compound  system  method  remark  overall barrier height excluding zero-point energy [eV]
inward diffusion of N at γ-TiAl(110) terminated by Al  indices of the four-atom cell, 1.5 N atoms/nm², from its most stable site up to 2.15 Å deep to that 2.15 to 5 Å deep  BEEF-vdW on rescaled rev-vdW-DF2 geometries  not checked against measurements  2.33